non-crystalline Al$_2$O$_3$ carrying 7.2 OH per nm² of surface, surface Al atom (bonded to 4 O, and to N of the adsorbate; 1.5 Å below the adsorbate-free surface's top heavy atom) beside intact adsorbed NH, coverage 0.90 per nm² by r2SCAN ΔSCF on r2SCAN+rVV10 geometries (remark: one small patch, and a learned potential made the glass; the surface is metastable, as it has a lower form; its calibration, in a metal, may not carry over; at best metastable, as a reacted form is lower; a bond of the surface opens) => Al 2p3/2 XPS peak position on a binding-energy scale zeroed at the adsorbate-free surface's vacuum level and calibrated with one measured line 79.94 eV